- tetragonal Ba2MnZn2As2O2 (#139), (001) in-plane biaxial strain of -0.5%: DFT-PBEsol density of states within about 0.2 eV of the Fermi level 0.365 states/eV per atom, spin polarisation near the Fermi level -77.16 %, largest spin moment on one atom 3.748 μB, energy relative to the unstrained cell 0.209 meV/atom, mean in-plane stress, positive in tension -0.389 GPa
- triclinic Mo8NbW (#2): BEEF-vdW density of states within about 0.2 eV of the Fermi level 0.561 states/eV per atom
- monoclinic Ga3AlN3Sb (#8): DFT (LDA) density of states within about 0.2 eV of the Fermi level 0.053 states/eV per atom
- orthorhombic HfMoN2 (#51): DFT (LDA) density of states within about 0.2 eV of the Fermi level 0.313 states/eV per atom
- tetragonal BaAgAl (#129): SOGGA density of states within about 0.2 eV of the Fermi level 0.908 states/eV per atom
- HfTaNbC3 (P3m1), -1.2% biaxial strain in the (11-20) plane: HSEsol+SOC density of states within about 0.2 eV of the Fermi level 0.210 states/eV per atom
- monoclinic Au2Ag5 (#12): OFR2 density of states within about 0.2 eV of the Fermi level 0.259 states/eV per atom
- tetragonal CaIr2SiGe (#107), (100) in-plane biaxial strain of -1%: DFT (LDA) density of states within about 0.2 eV of the Fermi level 0.274 states/eV per atom, energy relative to the unstrained cell 2.927 meV/atom, mean in-plane stress, positive in tension -2.894 GPa
- LaTiNiAs2 (I-4m2), on the lattice of SrTiNiAs2: DFT-r2SCAN density of states within about 0.2 eV of the Fermi level 0.978 states/eV per atom
- tetragonal ScZrAl (#107): AM05 density of states within about 0.2 eV of the Fermi level 0.802 states/eV per atom, mean Fermi velocity 3.177 10⁵ m/s
- Ga2AsBi (R3m), on the lattice of Ga2AsSb: DFT (LDA) density of states within about 0.2 eV of the Fermi level 0.074 states/eV per atom
- tetragonal SrAgSi3 (#107): r2SCAN-L density of states within about 0.2 eV of the Fermi level 0.241 states/eV per atom